Calculated properties

The (11-20) surface of Ni3GeSi in P-6m2 (11.4 Å film) was studied in hybrid DFT (HSE06) (remark: doubtful: it includes the strain energy of another functional's geometry), where its surface energy equals 1.69 J/m².

Within vdW-DF-cx, Bi2InO4F(010) surface in C2/m (3.4 Å thick layer) (remark: doubtful: it includes the strain energy of another functional's geometry) is found to have a surface energy of 0.92 J/m².

Within DFT-PBEsol, Pb2SnSSe2 in Imm2 is found to have an energy of formation of -0.50 eV per atom.

Within HISS, Zr4ZnIn(110) surface in C2/m (14.5 Å thick layer) is found to have a calculated band gap of 0.00 eV.